hybrid DFT (HSE06) run on La2Pd6Al (P-3m1), (10-10) slab, 9.9 Å film finished: computed energy band gap = 0.00 eV
hybrid DFT (HSE06) run on GeSi3 (Pmmn) finished: computed energy band gap = 1.09 eV
DFT (LDA) run on Sn2Si7C (R3m) finished: computed energy band gap = 0.00 eV
evGW@r2SCAN run on Co4As3PS4 (Cm) (remark: doubtful) finished: computed energy band gap = 1.24 eV
PBE0 run on Zn3BeS2Te2 (Pm) finished: computed energy band gap = 2.26 eV
DFT (r2SCAN) run on CsAlH2 (Cmcm), (100) slab, 14.8 Å film finished: computed energy band gap = 0.45 eV
HSE03 run on Sr2CuFeO3S (P4/nmm), (100) slab, 3.8 Å film (remark: doubtful: a reported test of magnetic order or of stability may not show what is said of it) finished: computed energy band gap = 0.00 eV
DFT (r2SCAN) run on Hf4GaC2Te (Amm2) finished: computed energy band gap = 0.00 eV
HSEsol run on Mg2Cd4Se5Te (Cm) finished: computed energy band gap = 1.66 eV
GW (G0W0 from HSE06) run on CaTiS3 (I4/mcm) finished: computed energy band gap = 0.69 eV
HISS run on Lu5Ir2 (C2/c) finished: computed energy band gap = 0.00 eV
HSEsol run on SrCoZnP (P4/nmm), (101) slab, 3.5 Å film finished: computed energy band gap = 0.00 eV